DFT results

vacuum-separated ZrO$_{2}$ (111) slab containing 5 cation planes and constructed from the non-centrosymmetric orthorhombic structure (space group Pca2_1), spontaneous polarization along c, positive termination takes up 2 OH⁻ and negative termination 2 H⁺, both per 46 Å² / PBEsol on r²SCAN+rVV10 geometries (remark: not checked against measurements; includes the effect of the field from its faces' net charge) / surface excess energy per unit area relative to the parent crystal and gaseous H$_{2}$O at 0 K, averaged over both sides 0.685 J m⁻² / E$_{form}$ from bulk monoclinic P21/c and free molecular H$_{2}$O at 0 K 248.0 meV per cation / reaction energy relative to the bare film per pair of charges added to the surfaces, with uptake of H$_{2}$O (negative if favorable) -1.731 eV
T-phase (P42/nmc) Hf$_{0.5}$Zr$_{0.5}$O$_{2}$ (001) film with 2 layers of metal ions and vacuum on both sides, cations ordered in alternating Hf and Zr planes, 2 H$_{2}$O added to each face of the 26 Å² surface cell, Miller indices for a 3.6 × 3.6 × 5.2 Å cell / PBEsol on r²SCAN+rVV10 geometries (remark: not checked against measurements; the film left that phase as it relaxed, and what it became depends on the search) / surface excess energy per unit area relative to the parent crystal and gaseous H$_{2}$O at 0 K, averaged over both sides -0.275 J m⁻² / E$_{form}$ from bulk monoclinic P21/c and free molecular H$_{2}$O at 0 K -113.5 meV per cation